Computed values

- fluorine-passivated Si(100)-2×1 surface with one fluorine atom on each dimer atom, etch step F2(g) → F (on a further Si and a further Si) + F (on the site's neighbour Si), with the surface's Si-Si parted (the first reaction of F2 near the Si-Si back bond of (*Si)2(*SiF)SiF; biaxially strained by +2%), A$_{cell}$ = 1.23 nm²: r²SCAN+rVV10 (remark: its k-points omit Γ, so the gap may be too wide) position of the slab's highest filled level prior to reaction, with the vacuum level set to zero -6.90 eV, E$_{LUMO}$ (slab, before reaction, vs. vacuum) -5.51 eV
- (101) surface of α-cristobalite SiO$_2$ with a single-silanol density of 4.9 nm⁻², etch step (*O)2SiF2 + CF4(g) → (*O)SiF3 + *OCF3 (CF4 breaking the Si-O back bond; once the site has reacted with 1 HF), A$_{cell}$ = 1.63 nm²: r²SCAN+rVV10 position of the slab's highest filled level prior to reaction, with the vacuum level set to zero -8.20 eV, E$_{LUMO}$ (slab, before reaction, vs. vacuum) -1.59 eV, dipole change Δμ per cell along the outward surface normal (TS minus starting surface) 0.43 e Å